## Hf₂IrSi₂ (space group C2/m), Bi_Si center, 1 in 12
r2SCAN+SOC results
remark: doubtful: it includes the strain energy of another functional's geometry
substitution energy: 4.3 eV

## ScRhPtSn (space group I4̄m2), (100) facet, 4.2 Å film
DFT-r2SCAN results
work function: 3.6 eV

## GaBSi4P2 (space group I-4)
DFT (LDA) results
volume: 17 Å³/atom

## TaRh₂Al (space group I4/mmm), (100) facet, 10.1 Å film
HSEsol results
work function: 4.7 eV

## Hf3Zr6N (space group Cmc21)
SevenNet-0 (machine-learned potential) results
shear modulus (Hill average): 12.12 GPa
Young's modulus (Hill average): 34.55 GPa
Poisson's ratio (Hill average): 0.426
longitudinal speed of sound in a polycrystal: 3.317 km/s
transverse speed of sound in a polycrystal: 1.193 km/s
elastic Debye temperature: 145.3 K

## OsAl (space group Pm3̄m), (110) facet, 6.4 Å film
r2SCAN+rVV10 results
remark: doubtful: it includes the strain energy of another functional's geometry
surface energy: 2.9 J/m2

## BaPdAg2In4 (space group R-3m)
PET-MAD-S 1.6 (machine-learned potential) results
remark: without LO-TO splitting
highest zone-center phonon: 140 cm-1

## BaInTeO₆ (space group P312)
DFT-PBEsol results
elastic constant C33: 81.93 GPa
elastic constant C44: 31.04 GPa
Poisson's ratio (Hill average): 0.327
longitudinal speed of sound in a polycrystal: 4.671 km/s
transverse speed of sound in a polycrystal: 2.371 km/s
elastic Debye temperature: 313.0 K